Computed values

Q: What does GLLB-SC give for CaHfF6 in Fm-3m?
A: The theoretical energy band gap is 12.6 eV.